Computed values

ωB97M-V//ωB97X-D3(BJ) gives electron ionization of gaseous Ni(CO)$_{3}$(PF$_{3}$) with neutral loss of Ni(CO)$_{2}$(PF$_{3}$) to leave CO⁺ and 2 free electrons (remark: not checked against measurements) a thermochemical onset at 0 K of 15.33 eV.

CCSD(T)//ωB97X-D3(BJ) predicts that the gas-phase DEA reaction e⁻ + ZrH → Zr + H⁻ (remark: not checked against measurements; a ground state's spin is unsure; an atom's spin-orbit lowering may be too small) has a thermochemical onset at 0 K of 1.63 eV.